Computed values

At the LAK on r2SCAN geometries level, an O atom (bonded to 2 In and 2 Ga; 2.71 Å from the defect) at interstitial H (charge -1; as H on metal; nearest metals In at 1.8 Å, Ga at 2.1 Å, Ga at 2.6 Å, Ga at 2.8 Å and Ga at 2.8 Å) in a-InGaZnO4 obtained at a quenching rate of 3 K ps⁻¹ (remark: such values missed their lab check; a learned potential made the glass; usually not the lowest form at this charge; includes a lasting rearrangement of the glass) shows a ¹⁷O C_Q of -4.12 MHz.

According to LAK on r2SCAN geometries, an O atom (bonded to 4 In; 3.28 Å from the defect) at an O vacancy (charge 0; the missing O was bonded to 3 In; nearest metals In at 1.5 Å, In at 1.9 Å, In at 2.6 Å, In at 3.0 Å and In at 3.5 Å) in amorphous In-Ga-Zn oxide (In:Ga:Zn = 10:1:1) (remark: such values missed their lab check; a learned potential made the glass) has a ¹⁷O C_Q of 2.98 MHz.

According to LAK on r2SCAN geometries, an O atom (bonded to 1 Ga and 2 Zn; 3.45 Å from the defect) at an O vacancy holding two H (charge +2; as one H on metal and a hydroxyl; the missing O was bonded to 2 Ga and 2 Zn; nearest metals Ga at 1.8 Å, Zn at 2.2 Å, Ga at 2.3 Å, Zn at 2.5 Å and Ga at 3.2 Å) in amorphous Ga-Zn oxide (Ga:Zn = 5:1) (remark: such values missed their lab check; a learned potential made the glass) has a ¹⁷O C_Q of 4.36 MHz.

At the r²SCAN level, an O atom (bonded to 4 Zn at 1.92 to 2.00 Å) in amorphous Ga-Zn mixed oxide with a molar Ga-to-Zn ratio of 1:2 (defect-free, melt-quenched sample 2) (remark: such values missed their lab check; a learned potential made the glass) shows a ¹⁷O C_Q of 2.05 MHz and an electric field gradient asymmetry parameter of 0.06.

According to r²SCAN, an O atom (bonded to 1 In and 2 Ga; to 2 In and 1 Ga without the defect; 2.92 Å from the defect) at interstitial H (charge -1; as a hydroxyl; nearest metals Ga at 2.5 Å, In at 2.6 Å, In at 2.9 Å, Ga at 3.0 Å and In at 3.1 Å) in amorphous In-Ga mixed oxide with a molar In-to-Ga ratio of 3:1 (remark: such values missed their lab check; a learned potential made the glass; metals trap two of the electrons, and in HSE06 such forms are almost never as stable as charge +1) has a ¹⁷O C_Q of 5.47 MHz and an electric field gradient asymmetry parameter of 0.31.

According to LAK on r2SCAN geometries, an O atom (bonded to 3 In at 2.05 to 2.11 Å) in amorphous In-Ga-Zn-O (In:Ga:Zn = 4:1:1) (defect-free, melt-quenched sample 1) (remark: such values missed their lab check; a learned potential made the glass) has a ¹⁷O C_Q of 4.61 MHz.

At the LAK on r2SCAN geometries level, an O atom (bonded to 1 In and 2 Ga; 3.08 Å from the defect) at an O vacancy (charge 0; the missing O was bonded to 1 In and 2 Ga; nearest metals Ga at 1.5 Å, Ga at 1.6 Å, In at 2.3 Å, In at 3.5 Å and Ga at 3.6 Å) in amorphous In-Ga mixed oxide with a molar In-to-Ga ratio of 1:1 (remark: such values missed their lab check; a learned potential made the glass; includes a lasting rearrangement of the glass) shows a ¹⁷O C_Q of 4.53 MHz.

At the r²SCAN level, an O atom (bonded to 2 Ga and 2 Zn at 1.86 to 2.49 Å) in amorphous Ga-Zn mixed oxide with a molar Ga-to-Zn ratio of 2:1 (defect-free, melt-quenched sample 2) (remark: such values missed their lab check; a learned potential made the glass) shows a ¹⁷O C_Q of 5.48 MHz and an electric field gradient asymmetry parameter of 0.42.

At the HSE06 on r2SCAN geometries level, an O atom (bonded to 1 In, 1 Ga and 2 Zn; 3.99 Å from the defect) at interstitial H (charge -1; as H on metal; nearest metals Ga at 1.6 Å, Ga at 2.1 Å, Zn at 2.9 Å, Ga at 3.2 Å and Ga at 3.2 Å) in amorphous In-Ga-Zn oxide (In:Ga:Zn = 2:1:2) (remark: such values missed their lab check; a learned potential made the glass; usually not the lowest form at this charge) shows a ¹⁷O C_Q of 3.19 MHz.

At the HSE06 on r2SCAN geometries level, an O atom (bonded to 3 In and 2 Zn at 2.04 to 2.56 Å) in amorphous In-Zn mixed oxide with a molar In-to-Zn ratio of 1:3 (defect-free, melt-quenched sample 4) (remark: such values missed their lab check; a learned potential made the glass) shows a ¹⁷O C_Q of 1.13 MHz.

According to HSE06 on r2SCAN geometries, an O atom (bonded to 3 Ga; to 4 Ga without the defect; 2.40 Å from the defect) at interstitial H (charge -1; as H on metal; nearest metals Ga at 1.6 Å, Ga at 2.2 Å, Ga at 2.5 Å, Ga at 2.6 Å and Ga at 3.2 Å) in amorphous Ga2O3 (remark: such values missed their lab check; a learned potential made the glass; usually not the lowest form at this charge; includes a lasting rearrangement of the glass) has a ¹⁷O C_Q of 4.88 MHz.

According to HSE06 on r2SCAN geometries, an O atom (bonded to 4 In; 3.60 Å from the defect) at interstitial H (charge +1; as a hydroxyl; nearest metals Zn at 2.5 Å, In at 2.7 Å, In at 2.8 Å, In at 3.2 Å and In at 3.2 Å) in amorphous In-Ga-Zn-O (In:Ga:Zn = 2:1:1) (remark: such values missed their lab check; a learned potential made the glass) has a ¹⁷O C_Q of -2.33 MHz.

At the LAK on r2SCAN geometries level, an O atom (neighbours Zn at 1.83 Å (which has 3 O), In at 2.09 Å (5 O), In at 2.11 Å (6 O); 2.98 Å from the defect) at an O vacancy (charge +2; the missing O was bonded to 2 In and 2 Zn; nearest metals Zn at 1.9 Å, In at 2.2 Å, In at 2.3 Å, Zn at 2.5 Å and In at 3.6 Å) in amorphous In-Ga-Zn-O (In:Ga:Zn = 3:1:2) (remark: such values missed their lab check; a learned potential made the glass) shows a ¹⁷O C_Q of 3.89 MHz and an electric field gradient asymmetry parameter of 0.27.

According to HSE06 on r2SCAN geometries, an O atom (neighbours Ga at 1.80 Å (which has 4 O), Ga at 1.80 Å (4 O); 2.92 Å from the defect) at interstitial H (charge -1; as H on metal; nearest metals Ga at 1.7 Å, Zn at 1.8 Å, Zn at 2.7 Å, Ga at 3.0 Å and Ga at 3.1 Å) in amorphous In-Ga-Zn-O (In:Ga:Zn = 2:2:1) (remark: such values missed their lab check; a learned potential made the glass; usually not the lowest form at this charge; the sign means little, as η is near 1) has a ¹⁷O C_Q of 5.50 MHz and an electric field gradient asymmetry parameter of 0.96.

According to r²SCAN, an O atom (bonded to 3 In and 1 Zn; 3.35 Å from the defect) at an O vacancy holding one H (charge +1; as H on metal; the missing O was bonded to 1 In, 1 Ga and 2 Zn; nearest metals Zn at 1.8 Å, Zn at 2.1 Å, In at 2.5 Å, Ga at 2.9 Å and Zn at 3.4 Å) in amorphous In-Ga-Zn-O (In:Ga:Zn = 4:2:3) (remark: such values missed their lab check; a learned potential made the glass; the sign means little, as η is near 1) has a ¹⁷O C_Q of 2.21 MHz and an electric field gradient asymmetry parameter of 0.92.

At the LAK on r2SCAN geometries level, an O atom (bonded to 4 In at 2.08 to 2.54 Å) in amorphous In2O3 (defect-free, melt-quenched sample 3) (remark: such values missed their lab check; a learned potential made the glass) shows a ¹⁷O C_Q of 3.13 MHz.

According to r²SCAN, an O atom (bonded to 2 Ga and 1 Zn; 3.34 Å from the defect) at an O vacancy (charge 0; the missing O was bonded to 2 Ga and 1 Zn; nearest metals Ga at 1.6 Å, Ga at 1.7 Å, Zn at 1.8 Å, Ga at 3.7 Å and Zn at 3.9 Å) in amorphous In-Ga-Zn-O (In:Ga:Zn = 1:3:2) (remark: such values missed their lab check; a learned potential made the glass) has a ¹⁷O C_Q of 5.45 MHz and an electric field gradient asymmetry parameter of 0.69.

According to r²SCAN, an O atom (bonded to 1 In, 1 Ga and 1 Zn; 2.76 Å from the defect) at an O vacancy holding two H (charge +2; as one H on metal and a hydroxyl; the missing O was bonded to 3 Ga; nearest metals Ga at 1.8 Å, Ga at 2.4 Å, Ga at 2.8 Å, Ga at 2.9 Å and Ga at 3.1 Å) in amorphous In-Ga-Zn oxide (In:Ga:Zn = 1:4:1) (remark: such values missed their lab check; a learned potential made the glass) has a ¹⁷O C_Q of 5.67 MHz and an electric field gradient asymmetry parameter of 0.39.

At the LAK on r2SCAN geometries level, an O atom (bonded to 1 Ga and 2 Zn; 3.37 Å from the defect) at an O vacancy (charge 0; the missing O was bonded to 1 In and 2 Ga; nearest metals Ga at 1.4 Å, In at 1.7 Å, Ga at 2.9 Å, Zn at 3.3 Å and Ga at 3.4 Å) in amorphous In-Ga-Zn-O (In:Ga:Zn = 1:2:1) (remark: such values missed their lab check; a learned potential made the glass) shows a ¹⁷O C_Q of 4.29 MHz.

According to LAK on r2SCAN geometries, an O atom (bonded to 1 In and 3 Zn; 3.47 Å from the defect) at interstitial H (charge +1; as a hydroxyl; nearest metals Zn at 2.4 Å, Zn at 2.6 Å, Zn at 2.6 Å, Zn at 2.6 Å and Zn at 2.7 Å) in amorphous In-Zn mixed oxide with a molar In-to-Zn ratio of 1:2 (remark: such values missed their lab check; a learned potential made the glass; the structure isn't a minimum in HSE06) has a ¹⁷O C_Q of -1.17 MHz.

At the r²SCAN level, an O atom (bonded to 1 In and 3 Zn; 2.92 Å from the defect) at an O vacancy holding one H (charge +1; as H on metal; the missing O was bonded to 1 In, 1 Ga and 2 Zn; nearest metals Zn at 1.9 Å, In at 2.0 Å, Ga at 2.9 Å, Zn at 3.5 Å and Zn at 3.6 Å) in amorphous In-Ga-Zn oxide (In:Ga:Zn = 5:1:6) (remark: such values missed their lab check; a learned potential made the glass; includes a lasting rearrangement of the glass; the sign means little, as η is near 1) shows a ¹⁷O C_Q of -0.66 MHz and an electric field gradient asymmetry parameter of 0.99.

According to HSE06 on r2SCAN geometries, an O atom (bonded to 1 Ga and 3 Zn at 1.78 to 2.38 Å) in amorphous In-Ga-Zn-O (In:Ga:Zn = 1:1:4) (defect-free, melt-quenched sample 3) (remark: such values missed their lab check; a learned potential made the glass) has a ¹⁷O C_Q of -4.59 MHz.

According to LAK on r2SCAN geometries, an O atom (bonded to 1 In, 1 Ga and 1 Zn; 2.51 Å from the defect) at interstitial H (charge -1; as H on metal; nearest metals In at 1.8 Å, Ga at 1.9 Å, In at 2.8 Å, In at 3.0 Å and In at 3.2 Å) in amorphous In-Ga-Zn oxide (In:Ga:Zn = 3:1:1) (remark: such values missed their lab check; a learned potential made the glass; usually not the lowest form at this charge) has a ¹⁷O C_Q of 4.37 MHz.